First-principles data

WTiMo₂Te₈ (tungsten titanium molybdenum telluride) (Pmm2, #25), at 2 GPa by HSE → calculated band gap 0.0 eV
Al-Sn compound Al₅Sn (Cmmm, #65), on the lattice of Al5Ge by r²SCAN → mean distance to the nearest neighbour 2.739 Å, mean distance from the Sn site to its 12 nearest neighbours 2.888 Å
Cs₂AuPbF₆ (cesium gold lead fluoride) (Fm3̄m, #225) by SevenNet-l3i5 (machine-learned potential) → bulk modulus 46 GPa
Fr₄ZnAs₂ (francium zinc arsenide) (R3̄m, #166), on the lattice of Fr4ZnP2 by rVV10 → lowest optical phonon at the zone centre (negative if imaginary) 21.82 cm⁻¹